{"compound": "oxygen vacancy (V_O) in amorphous InGaZnO4 quenched at 3 K/ps", "system": "realization no. 5 of the 168-atom cell", "method": "HSE06 (relaxed in HSE06) + transition-state theory with r2SCAN prefactors", "remark": "a learned potential made the glass; not checked against measurements", "activation energy of the defect's diffusivity (charge +2, 100 to 400 °C) [eV]": 1.65, "log10 of the diffusivity's Arrhenius prefactor in cm²/s (charge +2, 100 to 400 °C)": -0.9}